{"compound": "monoclinic ZrO2", "system": "vacancy on the O sublattice, threefold O site, charge +2, no free-carrier scattering, 1e20 defects/cm³, averaged over directions", "method": "HSE06 (partly with r2SCAN force constants) + T-matrix and Boltzmann transport", "remark": "the same calculation in r2SCAN missed its lab check on dopants that give free carriers; the defect's scattering is probably a little low; the host's anharmonic force constants fit less well than usual; a lower structure may have been missed; this charge state may not be the stable one", "reduction in lattice thermal conductivity at 300 K [%]": 14, "additional thermal resistivity at 300 K [m K/kW]": 15}
{"compound": "alpha-GaN", "system": "Zr dopant on a Ga site (Zr_Ga), charge +1, no free-carrier scattering, 1e20 defects/cm³, averaged over directions", "method": "r2SCAN + T-matrix and Boltzmann transport", "remark": "this method missed its lab check on dopants that give free carriers; the defect's scattering is probably a little low", "reduction in lattice thermal conductivity at 300 K [%]": 36, "additional thermal resistivity at 300 K [m K/kW]": 2.4}
{"compound": "4H-SiC", "system": "Pt dopant on a C site (Pt_C), 4H polytype, quasi-cubic (k) C site, charge +2, no free-carrier scattering, 1e20 defects/cm³, averaged over directions", "method": "HSE06 (partly with r2SCAN force constants) + T-matrix and Boltzmann transport", "remark": "the same calculation in r2SCAN missed its lab check on dopants that give free carriers; the defect's scattering is probably a little low; from a small supercell, whose images affect the defect strongly", "reduction in lattice thermal conductivity at 300 K [%]": 75, "additional thermal resistivity at 300 K [m K/kW]": 6.2}
{"compound": "zinc-blende BP", "system": "W dopant on a B site (W_B), charge +1, 2 unpaired electrons, no free-carrier scattering, 1e20 defects/cm³", "method": "r2SCAN + T-matrix and Boltzmann transport", "remark": "this method missed its lab check on dopants that give free carriers; leaves out scattering by the defect's spin or reorientation", "reduction in lattice thermal conductivity at 300 K [%]": 78, "additional thermal resistivity at 300 K [m K/kW]": 7.3}
{"compound": "diamond-cubic Ge", "system": "substitutional Se impurity (Se_Ge), neutral, 1e20 defects/cm³", "method": "HSE06 (partly with r2SCAN force constants) + T-matrix and Boltzmann transport", "remark": "the same calculation in r2SCAN missed its lab check; rough, as its electronic state depends on the k-points; the force constants are rough", "reduction in lattice thermal conductivity at 300 K [%]": 43, "additional thermal resistivity at 300 K [m K/kW]": 11}
{"compound": "zinc-blende AlAs", "space_group": "F-43m, No. 216", "system": "Co dopant on an Al site (Co_Al), charge -1, 3 unpaired electrons, no free-carrier scattering, 1e20 defects/cm³", "method": "HSE06 (partly with r2SCAN force constants) + T-matrix and Boltzmann transport", "remark": "the same calculation in r2SCAN missed its lab check on dopants that give free carriers; the defect's scattering is probably a little low; leaves out scattering by the defect's spin or reorientation", "reduction in lattice thermal conductivity at 300 K [%]": 42, "additional thermal resistivity at 300 K [m K/kW]": 7.3}
{"compound": "diamond cubic Si", "system": "substitutional Fe impurity (Fe_Si), charge -1, 1 unpaired electron, no free-carrier scattering, 1e20 defects/cm³", "method": "PBEsol (partly with r2SCAN force constants) + T-matrix and Boltzmann transport", "remark": "the same calculation in r2SCAN missed its lab check on dopants that give free carriers; leaves out scattering by the defect's spin or reorientation; rough, as its electronic state depends on the k-points", "reduction in lattice thermal conductivity at 300 K [%]": 68, "additional thermal resistivity at 300 K [m K/kW]": 16}
{"compound": "β-Si3N4", "system": "Ca dopant on a Si site (Ca_Si), charge -2, no free-carrier scattering, 1e20 defects/cm³, averaged over directions", "method": "r2SCAN + T-matrix and Boltzmann transport", "remark": "this method missed its lab check on dopants that give free carriers; the defect's scattering is probably a little low; this method makes the pure crystal's conductivity far too high; a defect's relative effect may be much too large", "reduction in lattice thermal conductivity at 300 K [%]": 73}
{"compound": "diamond (C)", "system": "Mg interstitial (Mg_i), neutral, 1e20 defects/cm³", "method": "r2SCAN + T-matrix and Boltzmann transport", "remark": "this method missed its lab check", "reduction in lattice thermal conductivity at 300 K [%]": 80, "additional thermal resistivity at 300 K [m K/kW]": 1.7}
{"compound": "rock-salt MgO", "system": "Cu dopant on a Mg site (Cu_Mg), charge -1, no free-carrier scattering, 1e20 defects/cm³", "method": "r2SCAN + T-matrix and Boltzmann transport", "remark": "this method missed its lab check on dopants that give free carriers; the defect's scattering is probably a little low", "reduction in lattice thermal conductivity at 300 K [%]": 19, "additional thermal resistivity at 300 K [m K/kW]": 4.5}
{"compound": "zinc-blende InAs", "space_group": "F-43m", "system": "Li on In's site, charge -2, no free-carrier scattering, 1e20 defects/cm³", "method": "HSE06 (partly with r2SCAN force constants) + T-matrix and Boltzmann transport", "remark": "the same calculation in r2SCAN missed its lab check on dopants that give free carriers; the defect's scattering is probably a little low; the change in the bonds probably reaches beyond the atoms calculated", "reduction in lattice thermal conductivity at 300 K [%]": 49, "additional thermal resistivity at 300 K [m K/kW]": 35}
{"compound": "cubic BN", "system": "Al dopant on a B site (Al_B), neutral, 1e20 defects/cm³", "method": "r2SCAN + T-matrix and Boltzmann transport", "remark": "this method missed its lab check", "reduction in lattice thermal conductivity at 300 K [%]": 46, "additional thermal resistivity at 300 K [m K/kW]": 1.0}